Simulation summary

Calculations on the (230) surface of CdGa2GeAs4 (Pmn21) with r²SCAN+rVV10 yield a surface energy of 0.68 J m-2.
With r²SCAN, we obtain for the (310) KNaNbOF5 surface (Pna2_1, No. 33) (remark: perhaps lowered by a distortion) a surface energy of 0.33 J m-2.
Calculations on the (12-32) surface of Y2Cu3Zn14 (R-3m) with r²SCAN yield a surface energy of 1.41 J m-2.
With r²SCAN, we obtain for the (001) surface of Sm3Ni2B2N3 (I4/mmm) (no spin) a surface energy of 1.09 J m-2.
With r²SCAN, we obtain for the (11-1) CdZnGe2AsP3 surface (P1, No. 1) a surface energy of 0.82 J m-2.
With r²SCAN, we obtain for the (010) surface of CdZnSbAs (Pca21) a surface energy of 0.41 J m-2.
With r²SCAN, we obtain for the (102) Be2ZrGeN4 surface (I-42m, No. 121) a surface energy of 1.74 J m-2.
With r²SCAN+rVV10, we obtain for the (20-1) PtSiS3 surface (C2/m, No. 12) a surface energy of 0.17 J m-2.
With r²SCAN+rVV10, we obtain for a (10-1) slab of trifluoramine (NF3) (P-1, No. 2) a surface energy of 0.09 J m-2.
With r²SCAN, we obtain for the (010) MgAl4Te7 surface (P1, No. 1) a surface energy of 0.36 J m-2.
With r²SCAN, we obtain for the (331) surface of Ca2TlIn (Fm-3m) (remark: perhaps lowered by a distortion) a surface energy of 0.71 J m-2.
Calculations on the (103) surface of BePt4S5 (I-4m2) with r²SCAN (remark: may be polar) yield a surface energy of 1.11 J m-2.